ordered Sr0.5Ca0.5O2 [#12] by r2SCAN meta-GGA → ΔHf -2.1 eV per atom